First-principles data

[rev-vdW-DF2] bare Ir(111), band of the rock of CH3 bonded to Al and Ir (the lower in wavenumber of 2 such; one mode per cell) at the reacting site before the step Cl* + AlMe2* → AlMe2Cl (earlier: AlMe2Cl monomer dissociates at its bond to Cl), 1.0 nm² cell (remark: not checked against measurements): integrated IR absorption intensity per cell, polarised along the surface normal = 8.8 km/mol
[one-shot HSE06 on r2SCAN+rVV10 orbitals and geometries] substrate-free TiO₂ film (tetragonal rutile, P42/mnm) with (110) orientation and 6 layers of cations, 2×1 cell, bare, doped with 1 Hf for Ti per 38 Å² cell, dopants in the outermost cation layer (remark: not checked against measurements; one-shot gaps come out too wide in this compound; the k-mesh can miss a band edge): EA (surface nearest the dopants) = 4.57 eV, surface electron affinity on the side of the slab furthest from the dopant atoms = 4.36 eV, calculated bandgap (counting any surface states) = 3.97 eV
[PBEsol (partly with r2SCAN force constants) + T-matrix and Boltzmann transport] α-Al2O3 (R-3c), V on Al's site, charge +2, no free-carrier scattering, 1e20 defects/cm³ (remark: the same calculation in r2SCAN missed its lab check on dopants that give free carriers; the defect's scattering is probably a little low): avg. phonon-defect relaxation rate 1/τ_def (f = 2 THz) = 0.58 ns⁻¹, avg. phonon-defect relaxation rate 1/τ_def (f = 3 THz) = 3.8 ns⁻¹, avg. phonon-defect relaxation rate 1/τ_def (f = 4 THz) = 20 ns⁻¹, avg. phonon-defect relaxation rate 1/τ_def (f = 6 THz) = 190 ns⁻¹, avg. phonon-defect relaxation rate 1/τ_def (f = 8 THz) = 150 ns⁻¹, avg. phonon-defect relaxation rate 1/τ_def (f = 12 THz) = 150 ns⁻¹
[transition-state theory on r2SCAN+rVV10] single antimony adatom at an A-type step, with its square microfacet, on Os(0001) (remark: this method missed its lab check on barriers): edge-diffusion jump rate per path along the base of the step at 25 °C = 1.3 s⁻¹, edge-diffusion jump rate per path along the base of the step at 100 °C = 400 s⁻¹, edge-diffusion jump rate per path along the base of the step at 250 °C = 280000 s⁻¹, edge-diffusion jump rate per path along the base of the step at 400 °C = 1.1e+07 s⁻¹
[r2SCAN on HSE06 geometries] aluminum nitride (AlN), calcium-vacancy pair (Ca_{Al}–V_{N}), charge +1, spin 1/2, about Cs symmetry, nucleus: Al with 3 N at 1.82 to 1.85 Å, with the most spin, mean of 2 alike (remark: the isotropic part lacks core polarization): isotropic ²⁷Al HFCC = 103 MHz, axial part b of the aluminum-27 hyperfine interaction (A∥ = A_iso + 2b) = 16.4 MHz
[PBEsol] α-cristobalite SiO₂(101) with a single-silanol density of 4.9 nm⁻², band of the O-H stretch of weakly hydrogen-bonded OH bonded to Si (one mode per cell) at the reacting site before the step O-SiMe3* + SiH2(NEt2)2 → O-SiH2(NEt2)* + SiMe3(NEt2) (earlier: SiMe3(NMe2) binds at O-H and loses NMe2 as HNMe2), 1.6 nm² cell: average length of the stretching bonds = 0.985 Å
[binary-encounter-Bethe (BEB) theory on G0W0 levels//ωB97X-D3(BJ)] gaseous SnCl3(NH2), name: amidotrichlorotin (remark: not checked against measurements): total ionisation cross section σ_ion for 100 eV electrons = 15.4 Å², total ionisation cross section σ_ion for 200 eV electrons = 11.8 Å², total ionisation cross section σ_ion for 500 eV electrons = 6.75 Å², total ionisation cross section σ_ion for 1000 eV electrons = 4.04 Å²
[PBEsol] layered hexagonal (held flat) GaN with Mg on 8.33% of the cation sites and Ti on 8.33% of the cation sites, clamped to the wurtzite phase's (0001) plane at 0% biaxial strain, one quasi-random Ga40Mg4Ti4N48 cell (remark: not checked against measurements): unit-cell dimension a = 3.209 Å, cell length c = 4.915 Å